* a-InGaZnO$_4$ (cooling rate 270 K/ps), O atom (bonded to 3 In and 1 Zn; 3.04 Å from the defect) at an O vacancy holding two H (charge 0; as two H on metals; the missing O was bonded to 2 In, 1 Ga and 1 Zn; nearest metals Ga at 1.8 Å, In at 2.2 Å, In at 2.3 Å, Zn at 2.3 Å and In at 3.6 Å): r²SCAN (remark: not checked against measurements; a learned potential made the glass; with the core hole its sign may differ) initial-state ΔBE(O 1s) vs. the O mean in the defect-free film -0.16 eV, initial-state O 1s core-level shift (CLS) from the same atom's binding energy in the pristine structure 0.23 eV
* gas-phase reaction SiCl2F2 → SiClF2 + Cl: PBE0-D3(BJ) ΔH$_{rxn}$ at 298 K 468.2 kJ mol⁻¹, entropy of reaction at 298 K and 1 bar 147 J/(mol K)
* XeF$_2$ adsorbed on Si(111)-(1×1)-H with monolayer H termination of the top Si atoms, molecular adsorbate, areal density 0.87 nm⁻²: HSE06-D3//r²SCAN+rVV10 (remark: not checked against measurements; at best metastable, as a reacted form is lower in r2SCAN+rVV10) E$_{slab}$+ads − E$_{slab}$ − E$_{ads}$,free -0.25 eV
* the gas-phase dissociative electron attachment e⁻ + Cu(acac)(OH2) → Cu(acac)⁻ + H2O, acac: acetylacetonato: B2GP-PLYP-D3(BJ)//ωB97X-D3(BJ) (remark: not checked against measurements) thermochemical threshold E$_{th}$(0 K) 0.42 eV